Calculated properties

Q: What does HSE06 give for interstitial N in monoclinic HfO2 (P21/c) (net spin 0 μB at charge +1 and 1 μB at charge 0, in a metastable form at charge +1) (remark: a lower electronic state was found; such values missed their lab check)?
A: The ΔE_rel at q = +1, initial geometry q = 0 is 2.13 eV.

Q: What does r2SCAN give for the complex formed by a Ga substitutional on Si and a C vacancy (GaSi–VC) in 4H-silicon carbide (Si_h–C_k site pair, total magnetization 0 μ_B (q = +1) and 1 μ_B (q = 0)) (remark: such values missed their lab check)?
A: The ΔE_rel at q = +1, initial geometry q = 0 is 0.47 eV, the S (q = +1, from the q = 0 geometry) is 10, the accepting-mode phonon energy ħΩ for charge state +1, along the +1/0 configuration coordinate is 41 meV, the ΔE_rel at q = 0, initial geometry q = +1 is 0.43 eV, the S (q = 0, from the q = +1 geometry) is 9.5 and the accepting-mode phonon energy ħΩ for charge state 0, along the +1/0 configuration coordinate is 40 meV.